{"compound": "CdZn2WAs4", "space_group": "I-42m", "system": "on the lattice of MgZn2WAs4", "method": "HSE06", "calculated band gap [eV]": 0.00}